DFT results

When a free-standing (-111) film of 6 cation layers cut from monoclinic (P21/c) ZrO2 (bare, doped with 2 Dy for Zr and 1 O vacancy per 44 Å² cell, dopants in the second cation layer) is calculated with r2SCAN+rVV10 (remark: not checked against measurements; includes a move of the O vacancy to the surface), the mean Dy ECoN is 7.1, the mean Dy–ligand bond length is 2.296 angstrom, the mean net atomic charge of Dy from Bader analysis is 2.12 e, the shortest interatomic distance d(Dy–Dy) is 3.65 angstrom, the closest Dy-to-O-vacancy distance is 4.58 angstrom and the mean bond-vector change far from the dopant atoms is 0.09 angstrom.